{"formula": "YIn₂AlO₆", "sg": "R3, #146", "xc": "SevenNet-0 (machine-learned potential)", "Debye temperature from elastic wave velocities [K]": 475.3}
{"formula": "ordered GeTe₀.₇₅Se₀.₂₅", "case": "two-dimensional structure", "xc": "PW91", "ionisation energy [eV]": 4.35}
{"formula": "ordered Si₀.₂₅Ge₀.₇₅", "sg": "Cc, #9", "xc": "PBE", "volume [Å3/atom]": 20.9}
{"formula": "β-SnF₂", "xc": "HSE06@PBE", "theoretical smallest direct gap [eV]": 4.812}